Computed values

crystal  symmetry  case  method  remark  result
Cs$_{4}$AsP$_{5}$  Cm  -  PET-OMat-S (machine-learned potential)  -  G$_{Hill}$ 7.44 GPa; Young's modulus E in the Hill approximation 18.78 GPa; maximum zone-centre phonon frequency ω$_{max}$ of the modelled cell 486.7 cm⁻¹; ν$_{H}$ 0.262; longitudinal wave speed c$_{L}$ in a polycrystal 2.651 km s⁻¹; isotropic aggregate V$_{S}$ 1.504 km s⁻¹
Li$_{2}$CaBr$_{4}$  C2/m  -  HSE06  -  theoretical lowest direct bandgap 5.927 eV; direction-averaged hole mass m$_{h}$ (harmonic mean) 1.153 m0
Sc2CrIr5B2  P4/mbm  -  PBEsol+DMFT  -  maximum long-time d-shell magnetic moment in the paramagnetic phase 3.034 μ_B; maximum instantaneous local moment of a d shell 3.346 μ_B
YbNiSb  F$\bar{4}$3m  copper dopant on a nickel site, on 1 of 8 sublattice sites  r2SCAN  doubtful  substitutional energy -0.33 eV
Ni3In  I4/mmm  (100) surface, 7.5 Å film  PBEsol  -  E$_{surf}$ 1.89 J/m2
Sr3SiO  Pnma  (001) surface, 14.1 Å film  r2SCAN+D4  -  E$_{surf}$ 0.69 J/m2
CrPt$_{5}$P  P4/mmm  neutral chromium-on-platinum antisite (12-fold site), 28-atom supercell, elemental reference states  r2SCAN  doubtful  ΔE$_{f}$ 0.63 eV
BaY2Ag3  P4/mmm  -  r2SCAN  -  DOS within ~0.2 eV of E$_{F}$ 0.666 states/eV per atom
MgSi2O5  Cmcm  (001) surface, 19.2 Å film  SevenNet-l3i5+D3(BJ) (machine-learned potential)  -  E$_{surf}$ 1.07 J/m2
CaCu2S2  P-3m1  -  HISS+SOC  -  theoretical maximum gap around the Fermi energy 2.999 eV; theoretical HOMO-LUMO energy gap ΔE$_{HL}$ 2.999 eV
Mg$_{4}$IrCu$_{2}$  R$\bar{3}$m  (0001) slab, d$_{slab}$ = 7.0 Å  HSE06  -  theoretical E$_{gap}$ 0.00 eV
CaO$_{4}$Cl$_{2}$  -  neutral missing calcium atom in a sheet, supercell of 28 atoms  HISS  -  workfunction 5.58 eV
GaAl$_{3}$P$_{2}$As$_{2}$  Amm2  neutral phosphorus-on-gallium antisite, supercell of 32 atoms  PBEsol  doubtful  total spin magnetic moment of the cell 0.170 μ_B; largest local magnetic moment (spin contribution) 0.019 μ_B
Fe3CoNi  R3m  (11-20) surface, 7.4 Å film  r2SCAN  not the ground state; doubtful: it includes the strain energy of another functional's geometry  E$_{surf}$ 2.22 J/m2
NaSrLaF6  P3  -  PBEsol  -  formation energy per atom -3.79 eV/atom
MgScGa  F$\bar{4}$3m  -  MACE-MPA-0 (machine-learned potential)  -  formation energy per atom -0.27 eV/atom
Ti$_{3}$Cu$_{4}$Si$_{2}$  P$\bar{6}$2m  (10$\bar{1}$0) slab, d$_{slab}$ = 20.9 Å  AM05  -  workfunction 3.34 eV
Ta3Mo5C4N4  Cm  -  r2SCAN+SOC  -  DOS within ~0.4 eV of E$_{F}$ 0.314 states/eV per atom
Li2TlAsI6  R-3  (11-20) surface, 10.8 Å film  MS2  -  electron affinity (EA) 4.19 eV
Zr$_{3}$AuC  Cmcm  (110) slab, d$_{slab}$ = 12.9 Å  AM05  -  DOS within ~0.2 eV of E$_{F}$ 0.704 states/eV per atom
V9Mo2  C2/m  (110) surface, 7.9 Å film  HISS  doubtful: it includes the strain energy of another functional's geometry  E$_{surf}$ 2.92 J/m2
Ti2CoGa  P4/mmm  Ru substituting for Co, 1 in 8  PBEsol  -  DOS within ~0.4 eV of E$_{F}$ 1.006 states/eV per atom; spin polarisation in the vicinity of the Fermi level 2.19 %; largest local magnetic moment (spin contribution) 0.303 μ_B
Ga$_{4}$N$_{3}$P  Pmn2$_{1}$  neutral missing nitrogen atom (site 2 of 2), supercell of 32 atoms  N12  doubtful  theoretical maximum gap around the Fermi energy 1.121 eV
Sn$_{3}$Sb$_{6}$Te$_{11}$Se  Cm  -  r2SCAN+rVV10  -  mean bond length at the Te site for 3-fold coordination 3.078 Å; mean bond length at the Se site for 3-fold coordination 2.822 Å
BaPdO$_{3}$  C2/m  (100) slab, d$_{slab}$ = 19.5 Å  r2SCAN  -  E$_{surf}$ 0.51 J/m2
Ta$_{3}$Mo$_{8}$  C2/m  niobium dopant on a tantalum site (site 2 of 2), on 1 of 9 sublattice sites  r2SCAN+rVV10  -  DOS within ~0.4 eV of E$_{F}$ 0.469 states/eV per atom
Pb$_{2}$Sn$_{4}$S$_{3}$Se$_{3}$  P2/m  (110) slab, d$_{slab}$ = 7.2 Å  vdW-DF2  -  electron affinity (EA) 4.67 eV
Co$_{2}$ZnSn$_{4}$  R$\bar{3}$m  (10$\bar{1}$1) slab, d$_{slab}$ = 7.2 Å  HISS  -  DOS within ~0.2 eV of E$_{F}$ 0.366 states/eV per atom
RhPt$_{8}$Al$_{2}$  C2/m  -  HSE06  -  DOS within ~0.4 eV of E$_{F}$ 0.562 states/eV per atom
LaRu$_{2}$AlO$_{6}$  Pmn2$_{1}$  -  WC  -  DOS within ~0.4 eV of E$_{F}$ 0.609 states/eV per atom
zinc silicate  I$\bar{4}$2d  scandium dopant on a zinc site, on 1 of 8 sublattice sites  SOGGA  -  substitutional energy -2.73 eV
Mg$_{4}$RhNi  P4/mmm  (110) slab, d$_{slab}$ = 11.0 Å  PET-OMat-S (machine-learned potential)  -  E$_{surf}$ 1.16 J/m2